Computed values

[transition-state theory on r2SCAN+rVV10] organosilicate glass (SiCOH) with CH2 as a quarter of its bridges (modelled as Si32C16O48H32), reaction Si-O + H2O → Si-OH + H-O of one molecule with one Si-O bond, at one 1.62 Å bond picked for a low product, with the attacked Si bonded to 4 O, and the leaving O to 2 Si at an angle of 162° to the bond (remark: not checked against measurements; the glass is a bond-switching model; no tunnelling or back reaction): log10 of the frequency factor in s⁻¹ at 25 °C, zero-point term included = 13.5, log₁₀ k (k in s⁻¹, from the reactant complex, 400 °C) = 2.6, log10 of the rate in s⁻¹, normalized per bond, at the equilibrium gas loading for 1 bar and 400 °C = -1.7, log10 of the frequency factor in s⁻¹ at 400 °C, zero-point term included = 12.5, log₁₀ k (k in s⁻¹, from the reactant complex, 900 °C) = 6.5, log10 of the rate in s⁻¹, normalized per bond, at the equilibrium gas loading for 1 bar and 900 °C = 1.2
[transition-state theory on r2SCAN+rVV10] amorphous SiOCN (hydrogen content 11 at.%, cell composition Si40O40N18C10H14), reaction Si-N + H2O → Si-OH + H-N of one molecule with one Si-N bond, for cleavage of one typical 1.73 Å bond between the Si under attack (bound to 2 O, 1 N, 1 C) and the departing N (bound to 3 Si, at 116° and 118° to that bond) (remark: not checked against measurements; the glass is a bond-switching model; the attacked bond doesn't fully break; a higher saddle may lie on the way; no tunnelling or back reaction): log10 of the frequency factor in s⁻¹ at 900 °C, zero-point term included = 11.2
[transition-state theory on r2SCAN+rVV10] borophosphosilicate glass (Si28B6P4O75, B:P:Si = 3:2:14), reaction P-O + H2O → P-OH + H-O of one molecule with one P-O bond, one typical scissile bond of 1.56 Å, first coordination shell of the attacked P: 4 O, of the leaving O: 1 P and 1 Si subtending 147° (remark: not checked against measurements; the glass is a bond-switching model; other bonds change too; the highest of 2 saddles; the H passes by way of another atom; includes the molecule's move from another atom, where it may react more easily; a higher saddle may lie on the way; no tunnelling or back reaction): log10 of the frequency factor in s⁻¹ at 25 °C, zero-point term included = 14.8, log₁₀ k (k in s⁻¹, from the reactant complex, 400 °C) = 0.9, log10 of the frequency factor in s⁻¹ at 400 °C, zero-point term included = 14.1, log₁₀ k (k in s⁻¹, from the reactant complex, 900 °C) = 6.3, log10 of the frequency factor in s⁻¹ at 900 °C, zero-point term included = 13.9
[transition-state theory on r2SCAN+rVV10] hydrogenated amorphous silicon-carbon alloy (a-SiC:H) with 42 at.% H (model composition Si40C44H60), reaction Si-H + H2 → Si-H + H2 of one molecule with one Si-H bond, one 1.49 Å bond chosen for a low-energy saddle point, first coordination shell 1 H + 3 C around the attacked Si and 1 Si around the leaving H (remark: not checked against measurements; the glass is a bond-switching model; other bonds change too; no tunnelling or back reaction): log10 of the frequency factor in s⁻¹ at 25 °C, zero-point term included = 12.2, log₁₀ k (k in s⁻¹, from the reactant complex, 400 °C) = -5.2, log10 of the rate in s⁻¹, normalized per bond, at the equilibrium gas loading for 1 bar and 400 °C = -10.5, log10 of the frequency factor in s⁻¹ at 400 °C, zero-point term included = 11.9, log₁₀ k (k in s⁻¹, from the reactant complex, 900 °C) = 1.8, log10 of the rate in s⁻¹, normalized per bond, at the equilibrium gas loading for 1 bar and 900 °C = -3.2
[transition-state theory on r2SCAN+rVV10] OSG network (SiCOH) of composition Si27C18O45H54 with 1.5 silicon atoms per CH3 group, reaction Si-CH3 + HF → Si-F + CH4 of one molecule with one Si-CH3 bond, at a typical Si–C linkage of 1.84 Å, target Si bonded to 3 O and 1 C, leaving C to 3 H and 1 Si, with Si–C–X angles of 110°, 111° and 111° (remark: not checked against measurements; the glass is a bond-switching model; no tunnelling or back reaction): log10 of the frequency factor in s⁻¹ at 900 °C, zero-point term included = 12.4
[transition-state theory on r2SCAN+rVV10] hydrogenated amorphous silicon carbon nitride (SiCN:H) with 39 at.% H (model composition Si36N22C28H54), reaction Si-CH3 + H2O → Si-OH + CH4 of one molecule with one Si-CH3 bond, scission of one 1.87 Å bond chosen for its low-lying transition state, with 2 N and 2 C around the attacked silicon and 3 H and 1 Si around the leaving carbon, whose other bonds lie 109°, 110° and 114° from it (remark: not checked against measurements; the glass is a bond-switching model; no tunnelling or back reaction): log10 of the frequency factor in s⁻¹ at 25 °C, zero-point term included = 13.7, log₁₀ k (k in s⁻¹, from the reactant complex, 400 °C) = -1.7, log10 of the rate in s⁻¹, normalized per bond, at the equilibrium gas loading for 1 bar and 400 °C = -4.6, log10 of the frequency factor in s⁻¹ at 400 °C, zero-point term included = 12.7, log₁₀ k (k in s⁻¹, from the reactant complex, 900 °C) = 4.1, log10 of the rate in s⁻¹, normalized per bond, at the equilibrium gas loading for 1 bar and 900 °C = -0.2
[transition-state theory on r2SCAN+rVV10] Si30C10O55H30 supercell representing OSG (SiCOH) with 1 terminal methyl per 3 Si, reaction Si-O + HF → Si-F + H-O of one molecule with one Si-O bond, attack at Si bearing 3 O and 1 C, leaving O attached to 2 Si with a bond angle of 151°, at one 1.63 Å bond selected for a low-energy product (remark: not checked against measurements; the glass is a bond-switching model; no tunnelling or back reaction): log10 of the frequency factor in s⁻¹ at 900 °C, zero-point term included = 12.9
[transition-state theory on r2SCAN+rVV10] vitreous Hf2Si2O5N2, reaction Hf-N + NH3 → Hf-NH2 + H-N of one molecule with one Hf-N bond, at a typical Hf–N linkage of 2.33 Å, target Hf bonded to 6 O and 1 N, leaving N to 1 Si and 3 Hf, with Hf–N–X angles of 90°, 101° and 114° (remark: not checked against measurements; a learned potential made the glass; other bonds change too; includes the molecule's move from another atom, where it may react more easily; no tunnelling or back reaction): log10 of the frequency factor in s⁻¹ at 25 °C, zero-point term included = 14.7, log10 of the frequency factor in s⁻¹ at 400 °C, zero-point term included = 13.4, log10 of the frequency factor in s⁻¹ at 900 °C, zero-point term included = 13.0
[transition-state theory on r2SCAN+rVV10] borosilicate glass with four B to 15 Si (modelled as Si30B8O72), reaction Si-O + HF → Si-F + H-O of one molecule with one Si-O bond, at one 1.63 Å bond picked for a low transition state, with the attacked Si bonded to 4 O, and the leaving O to 2 Si at an angle of 133° to the bond (remark: not checked against measurements; the glass is a bond-switching model; no tunnelling or back reaction): log10 of the frequency factor in s⁻¹ at 900 °C, zero-point term included = 12.2
[transition-state theory on r2SCAN+rVV10] vitreous MgSiO3, reaction Si-O + H2O → Si-OH + H-O of one molecule with one Si-O bond, single representative site, bond length 1.61 Å, nearest neighbors 4 O for the attacked Si and 1 Si and 3 Mg for the leaving O, whose other bonds lie at 82°, 99° and 113° to the breaking bond (remark: not checked against measurements; a learned potential made the glass; other bonds change too; includes the molecule's move from another atom, where it may react more easily; the attacked bond doesn't fully break; no tunnelling or back reaction): log10 of the frequency factor in s⁻¹ at 25 °C, zero-point term included = 14.2, log10 of the frequency factor in s⁻¹ at 400 °C, zero-point term included = 13.6, log10 of the frequency factor in s⁻¹ at 900 °C, zero-point term included = 13.4
[transition-state theory on r2SCAN+rVV10] amorphous hydrogenated silicon with 10 at.% hydrogen content (simulated as H12Si108), reaction Si-Si + H2O → Si-OH + H-Si of one molecule with one Si-Si bond, one typical bond, r = 2.37 Å, CN = 4 for the attacked Si and 4 for the leaving Si, all neighbors Si, leaving-atom angles to the bond 90°/96°/116° (remark: not checked against measurements; a learned potential made the glass; the highest of 2 saddles; a higher saddle may lie on the way; no tunnelling or back reaction): log10 of the frequency factor in s⁻¹ at 25 °C, zero-point term included = 13.1, log₁₀ k (k in s⁻¹, from the reactant complex, 400 °C) = 3.5, log10 of the frequency factor in s⁻¹ at 400 °C, zero-point term included = 12.9, log₁₀ k (k in s⁻¹, from the reactant complex, 900 °C) = 7.4, log10 of the frequency factor in s⁻¹ at 900 °C, zero-point term included = 12.8
[transition-state theory on r2SCAN+rVV10] vitreous Si3N4, reaction Si-N + H2 → Si-H + H-N of one molecule with one Si-N bond, one bond chosen as representative, 1.74 Å long, coordination 4 N at the attacked Si and 3 Si at the leaving N, angles to the bond at that N 93° and 145° (remark: not checked against measurements; a learned potential made the glass; other bonds change too; the attacked bond doesn't fully break; no tunnelling or back reaction): log10 of the frequency factor in s⁻¹ at 25 °C, zero-point term included = 14.0, log₁₀ k (k in s⁻¹, from the reactant complex, 400 °C) = 4.8, log10 of the rate in s⁻¹, normalized per bond, at the equilibrium gas loading for 1 bar and 400 °C = -12.3, log10 of the frequency factor in s⁻¹ at 400 °C, zero-point term included = 13.4, log₁₀ k (k in s⁻¹, from the reactant complex, 900 °C) = 8.2, log10 of the rate in s⁻¹, normalized per bond, at the equilibrium gas loading for 1 bar and 900 °C = -4.4
[transition-state theory on r2SCAN+rVV10] phosphosilicate glass with one P to eight Si (modelled as Si32P4O74), reaction Si-O + HBr → Si-Br + H-O of one molecule with one Si-O bond, at one 1.61 Å bond picked as typical, with the attacked Si bonded to 4 O, and the leaving O to 2 Si at an angle of 158° to the bond (remark: not checked against measurements; the glass is a bond-switching model; no tunnelling or back reaction): log10 of the frequency factor in s⁻¹ at 900 °C, zero-point term included = 11.8
[transition-state theory on r2SCAN+rVV10] vitreous Na2Si2O5, reaction Na-O + H2O → Na-OH + H-O of one molecule with one Na-O bond, at one typical 2.33 Å bond of the attacked NaO5 unit, leaving-group O attached to 1 Si and 3 Na, its other bonds at 94°, 101° and 113° to this one (remark: not checked against measurements; a learned potential made the glass; other bonds change too; the attacked bond doesn't fully break; no tunnelling or back reaction): log10 of the frequency factor in s⁻¹ at 25 °C, zero-point term included = 13.1, log10 of the frequency factor in s⁻¹ at 400 °C, zero-point term included = 13.3, log10 of the frequency factor in s⁻¹ at 900 °C, zero-point term included = 13.4
[transition-state theory on r2SCAN+rVV10] amorphous Si44O66 cell representing SiOₓ at x = 1.5, reaction Si-Si + HF → Si-F + H-Si of one molecule with one Si-Si bond, scission of a representative 2.32 Å Si–Si bond, attacked end attached to 3 O and 1 Si, leaving end to 2 O and 2 Si at 97°, 109° and 130° relative to the scissile bond (remark: not checked against measurements; the glass is a bond-switching model; other bonds change too; the highest of 2 saddles; leaves out any barrier to the bond's final parting; a higher saddle may lie on the way; no tunnelling or back reaction): log10 of the frequency factor in s⁻¹ at 900 °C, zero-point term included = 14.0
[transition-state theory on r2SCAN+rVV10] methylated silica glass (SiCOH) with equal numbers of methyl groups and Si atoms (simulation cell Si22C22O33H66), reaction Si-O + NH3 → Si-NH2 + H-O of one molecule with one Si-O bond, breaking one 1.65 Å bond picked so that both TS and product lie low in energy, where the target Si bonds to 3 O and 1 C and the outgoing O has 2 bonds to Si meeting at 128° (remark: not checked against measurements; the glass is a bond-switching model; no tunnelling or back reaction): log10 of the frequency factor in s⁻¹ at 25 °C, zero-point term included = 11.2, log₁₀ k (k in s⁻¹, from the reactant complex, 400 °C) = 2.2, log10 of the rate in s⁻¹, normalized per bond, at the equilibrium gas loading for 1 bar and 400 °C = -2.7, log10 of the frequency factor in s⁻¹ at 400 °C, zero-point term included = 11.1, log₁₀ k (k in s⁻¹, from the reactant complex, 900 °C) = 5.9, log10 of the rate in s⁻¹, normalized per bond, at the equilibrium gas loading for 1 bar and 900 °C = 0.6
[transition-state theory on r2SCAN+rVV10] fluorine-doped silicate glass (SiOF) with 7 at% F (Si36F8O68 supercell), reaction Si-O + HCl → Si-Cl + H-O of one molecule with one Si-O bond, at one 1.62 Å bond picked for a low product, with the attacked Si bonded to 1 F and 3 O, and the leaving O to 2 Si at an angle of 135° to the bond (remark: not checked against measurements; the glass is a bond-switching model; no tunnelling or back reaction): log10 of the frequency factor in s⁻¹ at 900 °C, zero-point term included = 10.9
[transition-state theory on r2SCAN+rVV10] amorphous SiO2 of ordinary density, built by bond switching, reaction Si-O + H2O → Si-OH + H-O of one molecule with one Si-O bond, at one 1.6 Å bond picked as typical, with the attacked Si bonded to 4 O, and the leaving O to 2 Si at an angle of 156° to the bond (remark: not checked against measurements; the glass is a bond-switching model; no tunnelling or back reaction): log10 of the frequency factor in s⁻¹ at 25 °C, zero-point term included = 12.9, log₁₀ k (k in s⁻¹, from the reactant complex, 400 °C) = -3.5, log10 of the rate in s⁻¹, normalized per bond, at the equilibrium gas loading for 1 bar and 400 °C = -6.8, log10 of the frequency factor in s⁻¹ at 400 °C, zero-point term included = 12.1, log₁₀ k (k in s⁻¹, from the reactant complex, 900 °C) = 2.9, log10 of the rate in s⁻¹, normalized per bond, at the equilibrium gas loading for 1 bar and 900 °C = -1.8
[transition-state theory on r2SCAN+rVV10] hydrogenated amorphous silicon nitride (SiN:H) with 20% H (modelled as Si44N62H26), reaction Si-H + H2S → Si-SH + H2 of one molecule with one Si-H bond, at one 1.47 Å bond picked as typical, with the attacked Si bonded to 1 H and 3 N, and the leaving H to 1 Si (remark: not checked against measurements; the glass is a bond-switching model; other bonds change too; leaves out any barrier to the bond's final parting; no tunnelling or back reaction): log10 of the frequency factor in s⁻¹ at 25 °C, zero-point term included = 14.2, log₁₀ k (k in s⁻¹, from the reactant complex, 400 °C) = 1.2, log10 of the rate in s⁻¹, normalized per bond, at the equilibrium gas loading for 1 bar and 400 °C = -10.5, log10 of the frequency factor in s⁻¹ at 400 °C, zero-point term included = 13.6, log₁₀ k (k in s⁻¹, from the reactant complex, 900 °C) = 6.3, log10 of the rate in s⁻¹, normalized per bond, at the equilibrium gas loading for 1 bar and 900 °C = -3.8
[transition-state theory on r2SCAN+rVV10] vitreous Y2Si2O7, reaction Si-O + H2O → Si-OH + H-O of one molecule with one Si-O bond, at one 1.7 Å bond selected for low product energy, attacked Si coordinated by 4 O, leaving O by 2 Si and 1 Y, its other bonds at 128° and 139° to the breaking bond (remark: not checked against measurements; a learned potential made the glass; other bonds change too; the highest of 3 saddles; the H passes by way of another atom; includes the molecule's move from another atom, where it may react more easily; rough, as the saddle's unstable mode wasn't resolved; no tunnelling or back reaction): log10 of the frequency factor in s⁻¹ at 25 °C, zero-point term included = 13.1, log10 of the frequency factor in s⁻¹ at 400 °C, zero-point term included = 12.6, log10 of the frequency factor in s⁻¹ at 900 °C, zero-point term included = 12.5
[transition-state theory on r2SCAN+rVV10] amorphous SiBCN (hydrogen content 8 at.%, cell composition Si28B24N54C8H10), reaction B-C + HF → B-F + H-C of one molecule with one B-C bond, at one B–C bond (1.59 Å) chosen for its low-lying transition state, where the attacked B has 2 N and 1 C neighbors and the leaving C has 3 B and 1 Si, at 99°, 116° and 126° to the bond (remark: not checked against measurements; the glass is a bond-switching model; no tunnelling or back reaction): log10 of the frequency factor in s⁻¹ at 25 °C, zero-point term included = 13.9, log10 of the frequency factor in s⁻¹ at 400 °C, zero-point term included = 12.9, log10 of the frequency factor in s⁻¹ at 900 °C, zero-point term included = 12.6
[transition-state theory on r2SCAN+rVV10] vitreous Si2N2O, reaction Si-N + HBr → Si-Br + H-N of one molecule with one Si-N bond, one 1.73 Å bond picked for low TS energy and forming Si–N–Si angles of 93° and 156°, with 1 O and 3 N on the attacked Si and 3 Si on the leaving N (remark: not checked against measurements; a learned potential made the glass; the highest of 2 saddles; rough, as the saddle's unstable mode wasn't resolved; the attacked bond doesn't fully break; a higher saddle may lie on the way; no tunnelling or back reaction): log10 of the frequency factor in s⁻¹ at 25 °C, zero-point term included = 11.5, log₁₀ k (k in s⁻¹, from the reactant complex, 400 °C) = 8.3, log10 of the rate in s⁻¹, normalized per bond, at the equilibrium gas loading for 1 bar and 400 °C = -4.6, log10 of the frequency factor in s⁻¹ at 400 °C, zero-point term included = 11.9, log₁₀ k (k in s⁻¹, from the reactant complex, 900 °C) = 9.9, log10 of the rate in s⁻¹, normalized per bond, at the equilibrium gas loading for 1 bar and 900 °C = -0.6
[transition-state theory on r2SCAN+rVV10] amorphous Si52N56H16 (a model of Si-rich SiN:H at 13 at.% H concentration), reaction Si-Si + HF → Si-F + H-Si of one molecule with one Si-Si bond, one bond selected for low TS energy, r = 2.6 Å, CN(attacked Si) = 2 N + 2 Si, CN(leaving Si) = 1 N + 3 Si, angles to the bond at the leaving atom 109°, 112° and 126° (remark: not checked against measurements; the glass is a bond-switching model; no tunnelling or back reaction): log10 of the frequency factor in s⁻¹ at 25 °C, zero-point term included = 14.1, log₁₀ k (k in s⁻¹, from the reactant complex, 400 °C) = 6.0, log10 of the rate in s⁻¹, normalized per bond, at the equilibrium gas loading for 1 bar and 400 °C = 4.4, log10 of the frequency factor in s⁻¹ at 400 °C, zero-point term included = 13.0, log₁₀ k (k in s⁻¹, from the reactant complex, 900 °C) = 8.7, log10 of the rate in s⁻¹, normalized per bond, at the equilibrium gas loading for 1 bar and 900 °C = 5.1
[transition-state theory on r2SCAN+rVV10] vitreous Si4O5N2, reaction Si-O + NH3 → Si-NH2 + H-O of one molecule with one Si-O bond, attack on Si bonded to 3 O and 1 N, cleaving one typical 1.61 Å bond to O that bridges 2 Si at 131° (remark: not checked against measurements; a learned potential made the glass; the attacked bond doesn't fully break; no tunnelling or back reaction): log10 of the frequency factor in s⁻¹ at 25 °C, zero-point term included = 15.1, log₁₀ k (k in s⁻¹, from the reactant complex, 400 °C) = 0.8, log10 of the rate in s⁻¹, normalized per bond, at the equilibrium gas loading for 1 bar and 400 °C = -9.6, log10 of the frequency factor in s⁻¹ at 400 °C, zero-point term included = 14.1, log₁₀ k (k in s⁻¹, from the reactant complex, 900 °C) = 6.2, log10 of the rate in s⁻¹, normalized per bond, at the equilibrium gas loading for 1 bar and 900 °C = -3.4